Calculated properties

TiCu2Al in Fm-3m, Nb substituting for Ti, 1 in 8 by WC (remark: doubtful: it includes the strain energy of another functional's geometry) => substitution energy E_sub 0.95 eV
K2H2AlOF5 in Cmcm, germanium atom occupying an aluminum lattice site (GeAl), 1 in 4 by LDA (remark: doubtful: it includes the strain energy of another functional's geometry) => substitution energy E_sub 6.74 eV
Ti2MnFePt2Ga2 in P-4m2, V substituting for Mn, 1 in 4 by PBEsol => substitution energy E_sub 0.42 eV
BaAu2In in R-3m, La substituting for Ba, 1 in 8 by r2SCAN+D4 => substitution energy E_sub 0.08 eV